- SiO₂(101) (α-cristobalite, single SiOH: 4.9 nm⁻²), C atom (in C7H10HfN; bonded to 2 H, N and Hf) of the adsorbed product of the step O-Hf(C5H5)(NMe2)2* → O-Hf(C5H5)(NMeCH2)* + HNMe2 (earlier: HfCp(NMe2)3 binds at O-H and loses NMe2 as HNMe2), 0.61 nm⁻² coverage: PBEsol ΔSCF on r2SCAN+rVV10 geometries (remark: its lab check passed, but had no case like this; the product may have lower forms) binding energy E_b of the carbon 1s level with respect to the vacuum level of the surface without adsorbates (calibrated to one measured line) 288.90 eV
- clean Ru(0001) surface, C atom (bonded to 3 H and O) of intact adsorbed MeOH, 0.99 nm⁻² coverage: RPBE ΔSCF on r2SCAN+rVV10 geometries BE(C 1s) relative to the Fermi edge with single-line experimental calibration 286.16 eV
- OH-terminated m-HfO₂(1̄11) (terminal OH: 2.3 nm⁻², bridging OH: 2.3 nm⁻²), C atom (bonded to 3 H, N and Hf) of intact adsorbed Hf(NEtMe)4, 0.76 nm⁻² coverage: HSE06 ΔSCF on r2SCAN+rVV10 geometries (remark: its lab check passed, but had no case like this) binding energy E_b of the carbon 1s level with respect to the vacuum level of the surface without adsorbates (calibrated to one measured line) 290.02 eV
- bare α-Al2O3(0001), C atom (bonded to 3 H and O) of intact adsorbed SiMe3(OMe), coverage 0.73 per nm²: r2SCAN ΔSCF on r2SCAN+rVV10 geometries (remark: its lab check passed, but had no case like this; at best metastable, as a reacted form is lower) binding energy E_b of the carbon 1s level with respect to the vacuum level of the surface without adsorbates (calibrated to one measured line) 292.21 eV